DFT results

Crystal, Space group, Method, Remark, Result
rhombohedral Sc-Zn-Al compound Sc2ZnAl3, R-3m, LDA, -, mean atomic volume 16.6 Å^3/atom
SnZrS2Te2, Cm, r2SCAN+D3(BJ), without LO-TO splitting, highest phonon wavenumber at q = 0 (without LO–TO splitting) 311 cm⁻¹